CsRbMgCd2Te4(100) surface [Ima2, no. 46] | r2SCAN+rVV10 (remark: may be polar) | surface energy 0.72 J m⁻²
Zn4Hf3O10 [Pmn21, no. 31] | r2SCAN | shear elastic modulus 63 GPa | Young's modulus 170 GPa